{"formula": "Ta7Se12", "sg": "C2/m", "case": "Br substituting for Se (site 2 of 4), 1 in 24", "xc": "r²SCAN+D3(BJ)", "substitution energy [eV]": 0.7}
{"formula": "BiAgSBr₂", "sg": "Cmcm, #63", "case": "Cl_S defect, 1 in 6", "xc": "HSE06+D3(BJ)", "remark": "doubtful: it includes the strain energy of another functional's geometry", "substitution energy [eV]": 0.6}